Computed values

## GaIn7P8 (space group No. 216)
ensemble Monte Carlo (on r²SCAN's valleys corrected by HSE06) results
drop in electron drift velocity from its peak to its value at twice the peak field: 28 %
maximum of the electron velocity–field curve: 2.31 10⁷ cm/s
electric field to reach 90% of the maximum electron drift velocity: 9.7 kV/cm
Monte Carlo electron mobility along the field: 4400 cm2/V·s
electron peak-velocity field: 15 kV/cm
ensemble-averaged electron energy at a field strength of 100 kV/cm: 0.857 eV

## Zn3SeS2 (space group No. 9)
ensemble Monte Carlo (on r²SCAN's valleys corrected by HSE06) results
drop in electron drift velocity from its peak to its value at twice the peak field: 37 %
maximum of the electron velocity–field curve: 1.86 10⁷ cm/s
electric field to reach 90% of the maximum electron drift velocity: 42 kV/cm
Monte Carlo electron mobility along the field: 600 cm2/V·s
electron peak-velocity field: 54 kV/cm
ensemble-averaged electron energy at a field strength of 100 kV/cm: 0.948 eV

## tetragonal SiS2 (space group No. 122)
ensemble Monte Carlo (on r²SCAN's valleys corrected by HSE06) results
drop in electron drift velocity from its peak to its value at twice the peak field: 16 %
maximum of the electron velocity–field curve: 1.27 10⁷ cm/s
electric field to reach 90% of the maximum electron drift velocity: 110 kV/cm
Monte Carlo electron mobility along the field: 210 cm2/V·s
ensemble-averaged electron energy at a field strength of 100 kV/cm: 0.076 eV
average electron velocity over the first 50 nm at 100 kV/cm: 1.04 10⁷ cm/s

## SnO (space group No. 31)
ensemble Monte Carlo (on r²SCAN's valleys corrected by HSE06) results
remark: with couplings borrowed from higher states
drop in electron drift velocity from its peak to its value at twice the peak field: 17 %
maximum of the electron velocity–field curve: 1.68 10⁷ cm/s
electric field to reach 90% of the maximum electron drift velocity: 91 kV/cm
Monte Carlo electron mobility along the field: 360 cm2/V·s
ensemble-averaged electron energy at a field strength of 300 kV/cm: 0.290 eV
average electron velocity over the first 50 nm at 300 kV/cm: 1.57 10⁷ cm/s

## InMg3P3 (space group No. 160)
ensemble Monte Carlo (on r²SCAN's valleys corrected by HSE06) results
drop in electron drift velocity from its peak to its value at twice the peak field: 25 %
maximum of the electron velocity–field curve: 1.46 10⁷ cm/s
electric field to reach 90% of the maximum electron drift velocity: 21 kV/cm
Monte Carlo electron mobility along the field: 870 cm2/V·s
electron peak-velocity field: 30 kV/cm
ensemble-averaged electron energy at a field strength of 100 kV/cm: 0.337 eV

## Bi2O2ICl (space group No. 99)
ensemble Monte Carlo (on r²SCAN's valleys corrected by HSE06) results
drop in electron drift velocity from its peak to its value at twice the peak field: 36 %
maximum of the electron velocity–field curve: 1.15 10⁷ cm/s
electric field to reach 90% of the maximum electron drift velocity: 200 kV/cm
Monte Carlo electron mobility along the field: 66 cm2/V·s
electron peak-velocity field: 260 kV/cm
ensemble-averaged electron energy at a field strength of 300 kV/cm: 0.346 eV

## Mg2SeS (space group No. 115)
ensemble Monte Carlo (on r²SCAN's valleys corrected by HSE06) results
drop in electron drift velocity from its peak to its value at twice the peak field: 19 %
maximum of the electron velocity–field curve: 1.62 10⁷ cm/s
electric field to reach 90% of the maximum electron drift velocity: 120 kV/cm
Monte Carlo electron mobility along the field: 290 cm2/V·s
ensemble-averaged electron energy at a field strength of 100 kV/cm: 0.091 eV
average electron velocity over the first 50 nm at 100 kV/cm: 1.27 10⁷ cm/s

## GaCd2AsS2 (space group No. 156)
ensemble Monte Carlo (on r²SCAN's valleys corrected by HSE06) results
drop in electron drift velocity from its peak to its value at twice the peak field: 29 %
maximum of the electron velocity–field curve: 2.30 10⁷ cm/s
electric field to reach 90% of the maximum electron drift velocity: 16 kV/cm
Monte Carlo electron mobility along the field: 1900 cm2/V·s
electron peak-velocity field: 23 kV/cm
ensemble-averaged electron energy at a field strength of 100 kV/cm: 1.103 eV

## SnSr2O4 (space group No. 64)
ensemble Monte Carlo (on r²SCAN's valleys corrected by HSE06) results
remark: with imaginary phonons left out
drop in electron drift velocity from its peak to its value at twice the peak field: 25 %
maximum of the electron velocity–field curve: 1.88 10⁷ cm/s
electric field to reach 90% of the maximum electron drift velocity: 480 kV/cm
Monte Carlo electron mobility along the field: 76 cm2/V·s
electron peak-velocity field: 660 kV/cm
ensemble-averaged electron energy at a field strength of 100 kV/cm: 0.046 eV

## GeSiS4 (space group P-4m2)
ensemble Monte Carlo (on r²SCAN's valleys corrected by HSE06) results
drop in electron drift velocity from its peak to its value at twice the peak field: 21 %
maximum of the electron velocity–field curve: 1.45 10⁷ cm/s
electric field to reach 90% of the maximum electron drift velocity: 110 kV/cm
Monte Carlo electron mobility along the field: 180 cm2/V·s
electron peak-velocity field: 160 kV/cm
ensemble-averaged electron energy at a field strength of 100 kV/cm: 0.078 eV

## MgCd3Te4 (space group Amm2)
ensemble Monte Carlo (on r²SCAN's valleys corrected by HSE06) results
drop in electron drift velocity from its peak to its value at twice the peak field: 27 %
maximum of the electron velocity–field curve: 1.51 10⁷ cm/s
electric field to reach 90% of the maximum electron drift velocity: 15 kV/cm
Monte Carlo electron mobility along the field: 940 cm2/V·s
electron peak-velocity field: 20 kV/cm
ensemble-averaged electron energy at a field strength of 100 kV/cm: 1.055 eV

## MgZnS2 (space group R3m)
ensemble Monte Carlo (on r²SCAN's valleys corrected by HSE06) results
drop in electron drift velocity from its peak to its value at twice the peak field: 29 %
maximum of the electron velocity–field curve: 1.92 10⁷ cm/s
electric field to reach 90% of the maximum electron drift velocity: 84 kV/cm
Monte Carlo electron mobility along the field: 360 cm2/V·s
electron peak-velocity field: 110 kV/cm
ensemble-averaged electron energy at a field strength of 100 kV/cm: 0.249 eV

## wurtzite InP
ensemble Monte Carlo (on r²SCAN's valleys corrected by HSE06) results
drop in electron drift velocity from its peak to its value at twice the peak field: 37 %
maximum of the electron velocity–field curve: 2.38 10⁷ cm/s
electric field to reach 90% of the maximum electron drift velocity: 8.5 kV/cm
Monte Carlo electron mobility along the field: 4300 cm2/V·s
electron peak-velocity field: 12 kV/cm
ensemble-averaged electron energy at a field strength of 100 kV/cm: 0.751 eV

## InAsSe (space group Pnma)
ensemble Monte Carlo (on r²SCAN's valleys corrected by HSE06) results
drop in electron drift velocity from its peak to its value at twice the peak field: 20 %
maximum of the electron velocity–field curve: 1.13 10⁷ cm/s
electric field to reach 90% of the maximum electron drift velocity: 21 kV/cm
Monte Carlo electron mobility along the field: 670 cm2/V·s
ensemble-averaged electron energy at a field strength of 100 kV/cm: 0.574 eV
average electron velocity over the first 50 nm at 100 kV/cm: 2.20 10⁷ cm/s

## In2TeSe4 (space group No. 87)
ensemble Monte Carlo (on r²SCAN's valleys corrected by HSE06) results
remark: with couplings borrowed from higher states
drop in electron drift velocity from its peak to its value at twice the peak field: 20 %
maximum of the electron velocity–field curve: 0.74 10⁷ cm/s
electric field to reach 90% of the maximum electron drift velocity: 46 kV/cm
Monte Carlo electron mobility along the field: 200 cm2/V·s
electron peak-velocity field: 68 kV/cm
ensemble-averaged electron energy at a field strength of 100 kV/cm: 0.231 eV

## Li2Cd3GeTe3Se2S (space group Cm)
ensemble Monte Carlo (on r²SCAN's valleys corrected by HSE06) results
remark: with couplings borrowed from higher states
drop in electron drift velocity from its peak to its value at twice the peak field: 10 %
maximum of the electron velocity–field curve: 0.34 10⁷ cm/s
electric field to reach 90% of the maximum electron drift velocity: 330 kV/cm
Monte Carlo electron mobility along the field: 19 cm2/V·s
ensemble-averaged electron energy at a field strength of 100 kV/cm: 0.052 eV
average electron velocity over the first 50 nm at 100 kV/cm: 0.16 10⁷ cm/s

## In4Mg2Se3S5 (space group No. 156)
ensemble Monte Carlo (on r²SCAN's valleys corrected by HSE06) results
drop in electron drift velocity from its peak to its value at twice the peak field: 28 %
maximum of the electron velocity–field curve: 1.69 10⁷ cm/s
electric field to reach 90% of the maximum electron drift velocity: 54 kV/cm
Monte Carlo electron mobility along the field: 370 cm2/V·s
electron peak-velocity field: 73 kV/cm
ensemble-averaged electron energy at a field strength of 100 kV/cm: 0.601 eV

## ZnCd3S4 (space group No. 31)
ensemble Monte Carlo (on r²SCAN's valleys corrected by HSE06) results
drop in electron drift velocity from its peak to its value at twice the peak field: 34 %
maximum of the electron velocity–field curve: 1.96 10⁷ cm/s
electric field to reach 90% of the maximum electron drift velocity: 49 kV/cm
Monte Carlo electron mobility along the field: 520 cm2/V·s
electron peak-velocity field: 63 kV/cm
ensemble-averaged electron energy at a field strength of 100 kV/cm: 1.050 eV

## ZnSrOS (space group No. 186)
ensemble Monte Carlo (on r²SCAN's valleys corrected by HSE06) results
drop in electron drift velocity from its peak to its value at twice the peak field: 29 %
maximum of the electron velocity–field curve: 1.91 10⁷ cm/s
electric field to reach 90% of the maximum electron drift velocity: 150 kV/cm
Monte Carlo electron mobility along the field: 190 cm2/V·s
electron peak-velocity field: 210 kV/cm
ensemble-averaged electron energy at a field strength of 100 kV/cm: 0.070 eV

## InGeS3 (space group No. 162)
ensemble Monte Carlo (on r²SCAN's valleys corrected by HSE06) results
drop in electron drift velocity from its peak to its value at twice the peak field: 33 %
maximum of the electron velocity–field curve: 1.45 10⁷ cm/s
electric field to reach 90% of the maximum electron drift velocity: 47 kV/cm
Monte Carlo electron mobility along the field: 350 cm2/V·s
electron peak-velocity field: 62 kV/cm
ensemble-averaged electron energy at a field strength of 100 kV/cm: 0.505 eV